- clean (0001) surface of β-Si3N4, N atom (bonded to 2 H and N) of intact adsorbed N2H4, coverage = 0.67/nm2: r2SCAN on r2SCAN+rVV10 geometries (remark: the surface is metastable, as it has a lower form) N Bader charge (ground state) -0.77 e, Bader charge of N with the core hole (hole charge included) -0.88 e, change in adsorbate Bader electron population from the ground state to the core-hole state (overestimates electron transfer) 0.21
- molybdenum nitride (MoN) [Pnma], added Nb atom, Mo-site kick-out, with the displaced Mo kept in the cell: r²SCAN Bader charge on Nb 1.80 e, Nb magnetic moment 0 μB, relaxation volume 24.9 Å^3, closest Nb-N contact 2.15 angstrom, closest Nb-Mo contact 2.68 angstrom
- [Ga(C6H12NO4)(H2O)2]²⁺(aq), octahedral, singlet, ligand bound by 2 alcohol OH, 1 amine N and 1 carboxyl O, protonated at coordinated alcohol O ×2; ligand, in any protonation state: bicinate: B3LYP-D4/C-PCM with no outer waters O-H bond distance (most positive H) 0.974 angstrom, ZPE correction 648.1 kJ mol⁻¹, CN_Ga 6
- α-cristobalite SiO2(101) slab with single (Q3) silanols at a coverage of 4.9 nm⁻², O atom (in C2H6O2Sb; bonded to C and Sb; accepting an H bond from O) of the adsorbed product of the step O-Sb(OEt)2* + H2O → O-Sb(OH)(OEt)* + EtOH (earlier: Sb(OEt)3 binds at O-H and loses OEt as EtOH), coverage = 0.61/nm2: r2SCAN ΔSCF on r2SCAN+rVV10 geometries (remark: not checked against measurements; the product may have lower forms) initial-state part of the O 1s shift (relative to O bonded to C and Sb in gaseous Sb(OEt)3) 1.29 eV
- 4H-SiC, oxygen-scandium pair (O_{i}–Sc_{Si}), minimum-energy configuration at every charge state: HSE (remark: not checked against measurements) lowest eigenvalue of the elastic dipole tensor in charge state -1, with the Fermi level at the VBM (positive for lattice expansion) 15.3 eV, second-largest principal value of the elastic dipole tensor Pij at q = -1 with the Fermi level at the valence band edge (positive sign for expansion) 23.6 eV, largest elastic dipole eigenvalue at charge -1, Fermi energy at the valence-band maximum (positive if the lattice expands) 43.9 eV
- gallium nitride (GaN), nitrogen-phosphorus pair (N_{i}–P_{N}), charge 0, spin 1/2, about Cs symmetry, nucleus: Ga with 4 N at 1.93 to 1.96 Å, 5.07 Å from the atom with the most spin, mean of 2 alike: r2SCAN on HSE06 geometries e²qQ/h for ⁶⁹Ga -5.51 MHz, spin density integrated over the atom's Voronoi cell 0.005 electrons
- Rh(Me-amd)(CO)2 adsorbed on Rh(111) precovered with 10.2 H per nm², 1.57 nm² cell, Me-amd: N,N'-dimethylacetamidinate: rev-vdW-DF2 (remark: a ligand is bound by another atom than usual) d(C–C) in the adsorbate 1.49 angstrom, intra-adsorbate Rh–O bond length 2.13 angstrom, longest C-O bond length in the adsorbate 1.24 angstrom
- H/Si0.5Ge0.5(100)-(2×1) with two H per dimer (one on each atom), band of the umbrella of CH3 bonded to C (3 modes per cell) at the reacting site after the step Si-H* + Hf(NEtMe)4 → Si-Hf(NEtMe)3* + HNEtMe, 1.2 nm² supercell: rev-vdW-DF2 (remark: not checked against measurements; one random arrangement of the alloy; the product may have lower forms) IR intensity per cell with the field normal to the surface 3.3 km/mol